[HSE06] WV₆O₁₂ (R-3, no. 148), neutral oxygen vacancy (4-fold site), supercell size: 38 atoms: density of states within about 0.4 eV of the Fermi level = 0.051 states/eV per atom, spin polarisation near the Fermi level = 57.60 %, net spin moment of the cell = 26 μB, largest spin moment on one atom = 1.828 μB
[r2SCAN] wurtzite magnesium selenide (P6₃mc, no. 186), magnesium-site zirconium, 1-in-36 replacement: lattice constant a = 4.234 Å, lattice constant c = 6.812 Å, mean distance from the doped site to its 4 nearest neighbours = 2.707 Å, change in volume per atom = 0.516 %
[PBEsol+DMFT] Sn₃GaCuO₈ (Cm, no. 8), neutral antisite copper on the tin sublattice (site 1 of 2), supercell size: 26 atoms: largest lasting moment of a d shell in the paramagnet = 0.965 μB, largest instantaneous moment of a d shell = 0.992 μB
[HSE06] Cr₂C (dichromium carbide) (R-3m, no. 166): calculated band gap = 0.00 eV